First-principles data

## Sn2MnTe4 in R-3m
r²SCAN+rVV10 results
formation energy: -0.34 eV/atom

## VAlO3 in R3c
r²SCAN+U results
formation energy: -2.92 eV/atom

## UTi4N4 in I4/m
DFT-r2SCAN results
formation energy: -1.69 eV/atom

## Sb8Te9 in R-3m
DFT-r2SCAN results
formation energy: -0.11 eV/atom

## NiLaN3 in C2/m
DFT-r2SCAN results
formation energy: -0.58 eV/atom

## alpha-Pt3Nb
DFT-r2SCAN results
formation energy: -0.73 eV/atom

## Ba3IrAu in P21/m
DFT-r2SCAN results
formation energy: -0.43 eV/atom

## YTi2Ga4 in I4/mmm
DFT-r2SCAN results
formation energy: -0.61 eV/atom

## MnCd4Ag7Si4S16 in P1
r²SCANh results
formation energy: -0.60 eV/atom

## Be2MgTe3 in Cc
DFT-r2SCAN results
formation energy: -0.62 eV/atom

## GaNb4B in P4/mcc
DFT-PBEsol results
formation energy: -0.43 eV/atom

## InCoLa4 in C2/m
DFT (LDA) results
formation energy: -0.27 eV/atom